First-principles data

monoclinic hafnium(IV) oxide (No. 14), Ti$_{\mathrm{Hf}}$-Y$_{\mathrm{Hf}}$ associate, charge 0, spin 1/2, about C1 symmetry, nucleus: O with 3 Hf at 2.04 to 2.15 Å, 2.69 Å from the atom with the most spin | HSE06 hybrid DFT (remark: a lower, rearranged state exists) | isotropic ¹⁷O hyperfine coupling a -4.73 MHz | axial ¹⁷O hyperfine coupling b (A∥ = a + 2b) -5.72 MHz | quadrupole coupling eQVzz/h of ¹⁷O -0.59 MHz | field-gradient asymmetry η 0.84 | net spin on the atom (in its Voronoi cell) 0.031 electrons | net s spin on the atom (in its PAW sphere) 0.001 electrons